Computed values

Within r2SCAN meta-GGA, an O atom (bonded to 1 Ga and 2 Zn; 2.97 Å from the defect) at interstitial H (charge +1; as a hydroxyl; nearest metals Ga at 2.4 Å, In at 2.6 Å, Ga at 2.8 Å, Ga at 2.9 Å and Zn at 3.0 Å) in amorphous InGaZnO4 (remark: not checked against measurements; a learned potential made the glass; includes a lasting rearrangement of the glass; without the cell's charged background, about 0.2 eV higher per unit of positive charge; with the core hole its sign may differ) is found to have an initial-state O 1s core-level shift (CLS) from the mean O binding energy in the defect-free film of -0.10 eV and an initial-state ΔBE(O 1s) vs. the same atom without the defect of 0.08 eV.